Formula, Symmetry, Case, Theory, Remark, Volume per atom [Å3/atom]
BiInF6, P3, -, DFT-PBEsol, doubtful: it relaxed to a cell whose proportions differ from the given one's by over 8%, 18
In4AlN4Sb, R3m, -2% biaxial strain in the (0001) plane, DFT-r2SCAN, -, 17
PbRuLa3, Pm-3m, -, DFT-PBEsol, -, 31
Co3Ru6Mo, P3m1, -, DFT-PBEsol, -, 13
Pb5Ge3O8, Cm, -, DFT-r2SCAN, -, 18
Al4BAs4Sb, R3m, -, DFT-r2SCAN, -, 22
Ni12CoSn3, P4/mmm, -, MACE-MPA-0 (machine-learned potential), -, 12
C3H5F5NNb, Pna2_1, -, PET-MAD-S 1.6+D3(BJ) (machine-learned potential), -, 13